With B3LYP-D4/C-PCM with no outer waters, we obtain for [Ce(H3SiO4)(H2O)7]²⁺(aq) (dodecahedral, doublet, ligand bound by 1 O, protonated at O ×3; ligand, in any protonation state: silicate) a highest harmonic wavenumber of 3842 cm-1.

With DFT (r2SCAN), we obtain for P_N at an (a+c)-type threading mixed dislocation in hexagonal GaN (gallium nitride) (P63mc) (1/3⟨11-23⟩ dislocation on (1-100), line parallel to [0001], energetically preferred core among those found, defect–defect distance along the line 10.4 Å) (remark: not checked against measurements) a transition level above the bulk valence band (+2/+1, at the core) of 0.86 eV and a transition level above the bulk valence band (+1/0, at the core) of 0.87 eV.

With r2SCAN on HSE06 geometries, we obtain for a defect pair of N substituting for C and a vacancy on the Si sublattice in 4H-SiC (4H polytype, charge -2, spin 1/2, on the hexagonal site of C and the quasi-cubic site of Si, about C1 symmetry, nucleus: C with 3 Si at 1.78 Å, 3.38 Å from the atom with the most spin) a net spin on the atom (in its Voronoi cell) of 0.077 electrons.

Calculations on an O atom (neighbours Zn at 1.94 Å (which has 4 O), In at 2.09 Å (6 O), In at 2.11 Å (5 O); 2.63 Å from the defect) at interstitial H (charge -1; as H on metal; nearest metals In at 1.8 Å, In at 2.1 Å, Zn at 2.2 Å, Zn at 2.8 Å and Ga at 3.0 Å) in amorphous indium gallium zinc oxide with an atomic ratio of In:Ga:Zn = 4:1:1 with DFT (r2SCAN) (remark: not checked against measurements; a learned potential made the glass; the structure isn't a minimum in HSE06; usually not the lowest form at this charge; without the cell's charged background, about 0.2 eV higher per unit of positive charge; with the core hole its sign may differ) yield an initial-state O 1s binding-energy shift (relative to its element's mean in the defect-free film) of -0.69 eV and an initial-state O 1s binding-energy shift (relative to the same atom without the defect) of -0.37 eV.

Calculations on Co(CO)2/CoSi2(111) (Si-terminated) with RPBE//rev-vdW-DF2 (remark: the same calculation in rev-vdW-DF2 missed its lab check) yield a formation energy (against Co(s), CH4(g), H2O(g) and H2(g)) of 2.75 eV.

With optB88-vdW//rev-vdW-DF2, we obtain for CH2CHCHC(ads) → CHCHCHC(ads) + H(ads) on TiSi(210) (Si termination, b < c < a setting) (remark: the same calculation in rev-vdW-DF2 missed its lab check) an activation barrier from the adsorbed reactant of 0.85 eV.

With HSE06 on r2SCAN+rVV10 geometries, we obtain for a free-standing (110) film of 5 cation layers cut from monoclinic (P21/c) HfO2 (bare) (remark: not checked against measurements; the k-mesh can miss a band edge) an ionisation energy (face with the higher vacuum level) of 6.35 eV, an ionisation energy (face with the lower vacuum level) of 6.32 eV, an electron affinity (face with the higher vacuum level) of 1.61 eV, an electron affinity (face with the lower vacuum level) of 1.57 eV and a calculated band gap (counting any surface states) of 4.74 eV.

Calculations on monoclinic P21/c HfO2 co-doped with Sc (9.38%) and P (9.38%) on the cation sublattice (0 GPa, Hf26Sc3P3O64 quasirandom supercell, single configuration) with DFT (r2SCAN) (remark: not checked against measurements) yield a calculated band gap (counting any defect levels) of 4.52 eV.

Calculations on the aqueous cleavage of the Si-N bond of Si(NH2)3-NHSi(NH2)3 (a cluster model of silicon nitride) by water (3 further explicit waters, in pure water, associative path) with PBE0-D3(BJ)/SMD//B3LYP-D4 (remark: this method missed its lab check; ωB97M-V's Si-N barriers are far below those from measured etch rates) yield a Gibbs energy barrier at 25 °C (largest rise from the reactants or any minimum reached first) of 71.7 kJ/mol and a log10 of the Eyring rate per bond in s⁻¹ (25 °C, in pure water) of 0.2.

Calculations on the initial uptake of bis(ethylcyclopentadienyl)ruthenium with no inhibitor on bare W(110) vs. methylated amorphous SiO2 standing in for SiOCH, σ(Si-CH3) = 2.8 nm⁻², σ(OH) = 1.4 nm⁻² (precursor partial pressure 10 Pa) with transition-state theory on r2SCAN+rVV10 (no better than guessing on published processes) (remark: this method missed its lab check on sticking probabilities; first steps on ideal surfaces, not a film's selectivity; one patch of a glass that a learned potential made; the slab may have a lower form; this approach missed its lab check on selectivity; uptake on SiOCH may be too high; uptake on W(110) may be too high) yield a log10 of the uptake rate on W(110) over that on SiOCH (250 °C) of 18.6 and a log10 of the uptake rate on W(110) over that on SiOCH (350 °C) of 15.6.

With LDA on r2SCAN+rVV10 geometries, we obtain for yttrium substituted for hafnium at the head-to-tail 90° domain wall on the (011) plane of HfO2 (space group Pca2_1) (b↔c twin, twin operation (a,c,b), charge state -1, defect at (0, 0, 0) in the nonpolar parent cell, wall area 74 Å² per defect, O atoms remain in their cation tetrahedra during wall motion) (remark: not checked against measurements; the periodic cell distorts the wall's potential step; uncorrected for its images' field, which can attract the wall) a barrier for the wall to step through the defect (easier direction) of 0.021 eV, a barrier for the wall to step through the defect (harder direction) of 0.193 eV, a highest overall climb for the wall to pass the defect (easier direction) of 0.273 eV and a highest overall climb for the wall to pass the defect (harder direction) of 0.314 eV.

Calculations on the Hg–Bi pair (neutral atoms, isolated) (lowest state found, head-on (180° c.m. scattering), c.m. energies) with scalar-relativistic ωB97M-V (remark: not checked against measurements) yield a distance of closest approach (at 300 eV) of 1.082 Å, a distance of closest approach (at 1000 eV) of 0.819 Å and a distance of closest approach (at 3000 eV) of 0.611 Å.

Calculations on tetrakis(ethylmethylamido)hafnium adsorbed on Mo native oxide, modeled as a-MoO3 with 4.1 OH/nm² (1.46 nm² periodic slab, gas held at 10 Pa) with transition-state theory on rev-vdW-DF2//r2SCAN+rVV10 (remark: not checked against measurements; an electron probably moves on adsorption; one patch of a glass that a learned potential made) yield a log10 of the equilibrium fractional coverage by the intact molecule, ignoring reactions (250 °C) of 0.0.

Calculations on the gas-phase dissociation SnCl(OH) → SnCl + OH with ωB97M-V//ωB97X-D3(BJ) (remark: not checked against measurements) yield a bond dissociation energy at 0 K of 3.98 eV.

Calculations on the aqueous conversion of [MoO2(C2HO4)2(H2O)2] (distorted octahedral, singlet, ligand bound by 2 carboxyl O, protonated at carboxyl O ×2) to [MoO2(C2HO4)2(H2O)] (octahedral, singlet, ligand bound by 3 carboxyl O, protonated at carboxyl O ×2) (balanced by liquid water; ligand, in any protonation state: oxalate) with r2SCAN-D4/SMD//B3LYP-D4 with no outer waters (remark: not checked against measurements) yield a standard Gibbs energy change at 25 °C of -16.9 kJ/mol.

Calculations on a surface Si atom (bonded to 3 Si, and to N of the adsorbate; 0.2 Å below the adsorbate-free surface's top heavy atom) beside the adsorbed product of the step HfCp(NMe2)3 → Hf(C5H5)(NMe2)2* + NMe2* on clean Si(100)-p(2×2) with buckled dimers (areal coverage of 0.85 per square nanometer) with r2SCAN+rVV10 (remark: the product may have lower forms) yield a shortest bond length Si-Si of 2.36 Å, a longest bond length Si-Si of 2.40 Å and a bond length Si-N (to the adsorbate) of 1.75 Å.

Calculations on As substituting for N in AlN (aluminum nitride) (charge +2, spin 1, about Cs symmetry, nucleus: N with 4 Al at 1.85 to 1.91 Å, 3.13 Å from the atom with the most spin, mean of 2 alike) with r2SCAN on HSE06 geometries yield a quadrupole coupling eQVzz/h of ¹⁴N of -0.47 MHz and a net spin on the atom (in its Voronoi cell) of 0.101 electrons.

With DFT-PBEsol, we obtain for off-center C on Al's site in Pd2Al3 (P-3m1) (the 1a Al site) (remark: not checked against measurements) a formation energy relative to that of C's most stable site (extreme Pd-rich limit, where a native defect costs no energy) of 1.98 eV, a formation energy relative to that of C's most stable site (extreme Al-rich limit, where a native defect costs no energy) of 3.48 eV and a formation energy relative to that of C's most stable site (chemical potentials midway between their two extremes) of 2.73 eV.

Calculations on the Al adatom on the CsCl-type RhAl(210) surface with Al termination (unreconstructed, termination with the lowest surface energy) with DFT-PBEsol (remark: the same calculation in r2SCAN missed its lab check on pure metals' adatoms) yield a migration barrier (along [001]) of 0.20 eV, an activation energy of diffusion, formation plus migration (along [001], stoichiometric crystal at 300 °C) of 1.54 eV, a migration barrier (across [001]) of 1.11 eV and an activation energy of diffusion, formation plus migration (across [001], stoichiometric crystal at 300 °C) of 2.44 eV.

Calculations on an O atom (bonded to 4 Zn; 3.23 Å from the defect) at an O vacancy (charge +2; the missing O was bonded to 4 Zn; nearest metals Zn at 2.4 Å, Zn at 2.5 Å, Zn at 2.5 Å, Zn at 2.7 Å and Zn at 3.6 Å) in amorphous gallium zinc oxide with an atomic Ga:Zn ratio of 1:5 with LAK on r2SCAN geometries (remark: such values missed their lab check; a learned potential made the glass) yield a quadrupole coupling C_Q of ¹⁷O of 1.13 MHz.

Calculations on the cleavage of the Si-N bond in Si(NH2)3-NHSiH3 (Si3N4 cluster model) by aqueous HF in the presence of HCl (3 extra explicit H2O, [preassociated etchant] = 1 M, associative mechanism) with LC-ωPBE-D3(BJ)/SMD//B3LYP-D4 (remark: this method missed its lab check; the change with temperature is unreliable; probably overstates the barrier, as another protonated group would leave first; ωB97M-V's Si-N barriers are far below those from measured etch rates) yield a log10 of the Eyring rate per bond in s⁻¹ (80 °C, 1 mol/L of preassociated etchant) of 3.8.

With PBE0-D3(BJ)//ωB97X-D3(BJ), we obtain for a gas-phase ligand-exchange intermediate (reactants ZrCl4 + AlH(CH3)2, products ZrHCl3 + Al(CH3)2Cl) (on the singlet surface, new bonds made with the old ones still present) (remark: not checked against measurements) an enthalpy at 298 K relative to the separated reactants of -98.7 kJ/mol.

Calculations on the gas-phase dissociation InMeBr → InBr + CH3 with CCSD(T)//ωB97X-D3(BJ) (remark: not checked against measurements) yield a bond dissociation energy at 0 K of 0.55 eV.

Calculations on an O atom (neighbours In at 2.04 Å (which has 4 O), Zn at 2.13 Å (5 O), Zn at 2.14 Å (5 O), Zn at 2.15 Å (4 O); 2.78 Å from the defect) at an O vacancy holding one H (charge +1; as H on metal; the missing O was bonded to 1 In and 3 Zn; nearest metals In at 1.9 Å, Zn at 2.0 Å, Zn at 2.0 Å, Zn at 2.3 Å and Zn at 3.4 Å) in amorphous indium zinc oxide with an atomic In:Zn ratio of 1:3 with DFT (r2SCAN) (remark: such values missed their lab check; a learned potential made the glass; includes a lasting rearrangement of the glass) yield a quadrupole coupling C_Q of ¹⁷O of 3.07 MHz and a field-gradient asymmetry η of 0.74.

With DFT (r2SCAN), we obtain for Ti-substituted Pca2₁ ZrO2, 3.12% of cation sites (zero external stress, one Zr31TiO64 SQS supercell, one domain, index 1 for the long axis and 3 for the polar axis, pointing along P relative to fluorite) (remark: not checked against measurements) an elastic constant C11 of 317 GPa, an elastic constant C22 of 375 GPa, an elastic constant C33 of 372 GPa, an elastic constant C23 of 116 GPa, an elastic constant C13 of 84 GPa and an elastic constant C12 of 114 GPa.

Calculations on the reaction CH3C(CH)N* + O* → CH2C(CH)N* + OH* on Mo(111) with rev-vdW-DF2 (remark: this method missed its lab check) yield an activation barrier from the separately adsorbed reactants of 1.16 eV.

Calculations on the gas-phase reaction GeMe3(NHEt) → GeHMe3 + HN=CHMe with r2SCAN-D4//PBE0-D3(BJ) (remark: not checked against measurements) yield a reaction enthalpy at 298 K of 98.0 kJ/mol.

With PBE0-D3(BJ)//ωB97X-D3(BJ), we obtain for the gas-phase dissociative electron attachment e⁻ + ZrCl3(SMe) → ZrCl2(SMe) + Cl⁻ (remark: not checked against measurements) a thermochemical threshold energy at 0 K of 1.44 eV.

Calculations on the reaction CCCHCHO* → CCCHCO* + H* on Cu(111) with harmonic transition-state theory on r2SCAN+rVV10//rev-vdW-DF2 (remark: the same calculation in rev-vdW-DF2 missed its lab check on barriers) yield a log10 of the forward rate constant in s⁻¹ (200 °C) of 1.5, a log10 of the forward rate constant in s⁻¹ (300 °C) of 3.6, a log10 of the forward rate constant in s⁻¹ (400 °C) of 5.1 and a log10 of the backward rate constant in s⁻¹ (300 °C, per site at unit coverages) of 8.6.

With transition-state theory on optB88-vdW//r2SCAN+rVV10, we obtain for MoO2Cl2 adsorbed on a full inhibitor layer of acetylacetone (enol) (bound by Hacac → C5H7O2* + ½ H2; 2.5 per nm²) on pristine Ru(0001) (cell footprint 1.57 nm²) (remark: not checked against measurements; with estimated vibrations) a Arrhenius activation energy of molecular desorption (400 °C) of 0.87 eV, a log10 of the rate constant of molecular desorption in s⁻¹ (250 °C) of 9.0, a log10 of the rate constant of molecular desorption in s⁻¹ (400 °C) of 10.9 and a log10 of the rate constant of molecular desorption in s⁻¹ (550 °C) of 12.1.

Calculations on a defect pair of P substituting for Si and an interstitial H atom in zinc blende Si0.5Ge0.5 (F-43m) (an ordered alloy, charge +1, spin 1/2, about C3v symmetry, nucleus: Si with 4 Ge at 2.38 to 2.40 Å, 6.57 Å from the atom with the most spin, mean of 3 alike) with PBEsol on HSE06 geometries (remark: this charge is never the stable one; rough, as it's sensitive to the k-mesh; the isotropic part lacks core polarization) yield an isotropic ²⁹Si hyperfine coupling a of -11.1 MHz and an axial ²⁹Si hyperfine coupling b (A∥ = a + 2b) of 0.09 MHz.

Calculations on WF6 adsorbed on Ge(100)-(2×1), with one Cl on each dimer atom (coverage 0.78 per nm², intact) with r2SCAN+rVV10 yield a deformation energy of the surface of 0.06 eV, a deformation energy of the adsorbate of 0.00 eV, an interaction energy of the deformed adsorbate and surface of -0.36 eV and a nonlocal dispersion term of the adsorption energy of -0.26 eV.